At the r2SCAN meta-GGA level, BaBiBO4 (P21/m) (at 300 K) shows a phonon frequency below which 50% of the heat is carried for a grain size of 100 nm of 50 cm^-1 and a phonon frequency below which 90% of the heat is carried for a grain size of 100 nm of 238 cm^-1.
According to r²SCAN+rVV10, ordered Rb₀.₅Li₀.₅LaSe₂ (No. 63) (at 600 K) has a phonon frequency below which 50% of the heat is carried for a grain size of 100 nm of 42 cm^-1 and a phonon frequency below which 90% of the heat is carried for a grain size of 100 nm of 116 cm^-1.
According to r²SCAN+U, SrVSi₂O₆ (No. 15) (at 300 K) has a phonon frequency below which 50% of the heat is carried for a grain size of 100 nm of 107 cm^-1 and a phonon frequency below which 90% of the heat is carried for a grain size of 100 nm of 360 cm^-1.
According to r²SCAN+rVV10, SrYAgTe₂S (No. 63) (at 600 K) has a phonon frequency below which 50% of the heat is carried for a grain size of 100 nm of 40 cm^-1 and a phonon frequency below which 90% of the heat is carried for a grain size of 100 nm of 110 cm^-1.